Simulation summary

Q: What does PBEsol+D3(BJ) give for BeO (Fm3̄m)?
A: The formation energy from the elements is -2.46 eV per atom.
Experimentally, BeO (P63mc) has a formation enthalpy of -143.1 kcal/mol (298 K).

Q: What does LDA give for IrNi3Si8 (P4/mmm)?
A: The formation energy from the elements is -0.50 eV per atom.

Q: What does SevenNet-l3i5 (machine-learned potential) give for Pb₂CGe (P4̄m2)?
A: The formation energy from the elements is 0.96 eV per atom.

Q: What does GGA-PBE give for MnNbO₄ (Cmmm) (remark: not the ground state; doubtful: it includes the strain energy of another functional's geometry)?
A: The formation energy from the elements is -2.25 eV per atom.

Q: What does GGA-PBE give for tetragonal HfO₂ (remark: doubtful: it includes the strain energy of another functional's geometry)?
A: The formation energy from the elements is -3.40 eV per atom.
Experiment gives HfO2 (phase not stated) a formation enthalpy of -271.5 kcal/mol (298 K).

Q: What does PET-OMat-S (machine-learned potential) give for Co₂AgCu (P6̄m2)?
A: The formation energy from the elements is 0.34 eV per atom.

Q: What does PET-OMAD-S (machine-learned potential) give for SnSi₂Ge₃ (Cm) (atomic ordering with Cm symmetry)?
A: The formation energy from the elements is 0.05 eV per atom.

Task: estimate the GGA-PBE result for CuCdZn₂O₄ (Amm2).
Answer: formation energy from the elements -0.99 eV per atom

Q: What does GGA-PBE give for Sr₂GaNbO₆ (Fm3̄m)?
A: The formation energy from the elements is -2.67 eV per atom.

Task: estimate the GGA-PBE result for WC-type VN.
Answer: formation energy from the elements -1.16 eV per atom
In the lab, VN (face centred cubic, Fm-3m) shows a formation enthalpy of -218 kJ/mol.

Q: What does MACE-MPA-0 (machine-learned potential) give for InB7N8 (Cmm2) (remark: doubtful: it includes the strain energy of another functional's geometry)?
A: The formation energy from the elements is -0.75 eV per atom.

Task: estimate the GGA-PBEsol result for NbTaSe₂Te₂ (P6̄m2) (remark: doubtful: it includes the strain energy of another functional's geometry).
Answer: formation energy from the elements -0.63 eV per atom